First-principles data

- cubic ordered Zn₀.₇₅Cd₀.₂₅IrRhAl (No. 215): SevenNet-0 (machine-learned potential) shear modulus (Hill average) 44.57 GPa, Young's modulus (Hill average) 124.6 GPa, elastic constant C11 250.9 GPa, elastic constant C12 179.8 GPa, elastic constant C44 51.87 GPa, Poisson's ratio (Hill average) 0.398
- Pt2NiAg3 (C2/m): PBEsol density of states within about 0.2 eV of the Fermi level 0.624 states/eV per atom
- orthorhombic ZrGeO₄ (zirconium orthogermanate) (No. 65): GW (G₀W₀@LDA) calculated smallest direct gap 3.186 eV
- rhombohedral Y₃Ga₃Zn₂N₂ (No. 166): r2SCAN volume 19.2 Å³/atom
- rhombohedral W₆Ni₇ (No. 166), +1.5% biaxial strain in the (0001) plane: PET-OMat-S (machine-learned potential) volume 13.2 Å³/atom
- mixed-valence perovskite CsAuBr₃, -1.6% biaxial strain in the (001) plane: r2SCAN strain normal to the (001) plane 0.489 %
- VTaSiC3 (P3m1): mBEEF formation energy 0.06 eV/atom
- Ba2Al2O5 (P4/mmm): vdW-DF2 electron effective mass 0.40 m_e